Simulation summary

| compound | case | method | remark | mean ICOHP of the intact back bonds to Hf before the modification (surface N bonded to 1 H of the added atoms) [eV] | mean ICOHP of the intact back bonds to Hf after the modification (surface N bonded to 1 H of the added atoms) [eV] |
|---|---|---|---|---|---|
| aminated (001) face of monoclinic-phase HfO₂ carrying 3.8 bridge-bonded NH₂ and 3.8 bridge-bonded OH per square nanometer, after adsorbing 5.7 molecules of HCl per square nanometer | 1.05 nm² cell | r²SCAN+rVV10 | a rebuilt layer, which a real surface needn't reach; from a provisional projection; the starting surface has a lower form | -4.45 | -3.23 |